DFT results

Crystal & Symmetry & Method & Calculated band gap [eV] & expt. \\
\hline
hexagonal Y$_3$InN$_2$ & P6$_3$/mmc & HSE06 & 0.00 & - \\
tetragonal Hf$_2$MoIn & P4/mmm & r²SCAN & 0.00 & - \\
monoclinic BaSr(O$_2$)$_2$ & C2/m & HSE06 & 4.35 & - \\
cubic AcGaO$_3$ & Pm$\bar{3}$m & HSE06 & 4.94 & - \\
monoclinic Ga$_3$AlN$_4$ & Pm & G0W0 with spin-orbit coupling & 4.08 & Al0.25Ga0.75N (alloy, amorphous): optical gap = 4.1 eV (film, from transmission cutoff near 300 nm, UV-visible transmission) \\
tetragonal MgCdZn$_2$O$_4$ & I$\bar{4}$2m & HSE06 & 2.48 & - \\
monoclinic Ag$_2$HgGeTeS$_3$ & Cm & HSE06 & 0.80 & - \\
monoclinic SrSn$_2$O$_3$ & P2$_1$/c & HSE06 & 2.46 & - \\
cubic Tl$_2$TcCl$_6$ & Fm$\bar{3}$m & HSE06 & 2.88 & - \\
orthorhombic CuP$_2$Se & Pbca & HSE06 & 1.52 & - \\
cubic Lu$_2$ZnSe$_4$ & Fd$\bar{3}$m & HSE06 & 1.11 & - \\
orthorhombic TaW & Imma & r²SCAN & 0.00 & - \\
CdAlSbTe & R3m & HSE06 & 1.68 & - \\
hexagonal SrAgP & P6$_3$/mmc & HSE06 & 0.89 & - \\
zircon-type yttrium vanadate & - & DD-RSH-CAM with spin-orbit coupling & 6.11 & band gap = 3.7 eV (host lattice of activated phosphor) \\
Cu2InAlSe4 & I-4 & r2SCAN+rVV10 & 0.71 & - \\